Q: What does DFT-LDA give for SrNbIr₂Al (space group I-4m2)?
A: The calculated bandgap is 0.00 eV.

Q: What does GW (G0W0 from r²SCAN) give for MgGa₂SiN₄ (space group I-42m) (at 9 GPa)?
A: The calculated bandgap is 4.91 eV.

Task: estimate the DFT-LDA result for CdZn₃S₂Se₂ (space group Amm2) (with the lattice vectors of MgZn₃S₂Se₂).
Answer: calculated bandgap 1.16 eV

Q: What does HSE06 hybrid DFT give for SrMgO4 (space group C2)?
A: The calculated bandgap is 4.93 eV.

Task: estimate the HSE06 hybrid DFT result for K2ScCl5 (space group P4/mmm).
Answer: calculated bandgap 4.80 eV

Task: estimate the DFT-LDA result for BaZrO₃ (space group I4/mcm) ([110]–[001] shear strain: +1.5%).
Answer: calculated bandgap 3.08 eV
In experiments on unstrained BaZrO3 (cubic perovskite, Pm-3m), the band gap is 5.3 eV.

Task: estimate the HSE06 hybrid DFT result for Cs3Au3P2 (space group R-3m) (+2.25% uniaxial strain along [11-20], other dimensions held).
Answer: calculated bandgap 1.73 eV

Task: estimate the CAM-B3LYP result for PbRuTeO₆ (space group P312) (at 5 GPa).
Answer: calculated bandgap 5.10 eV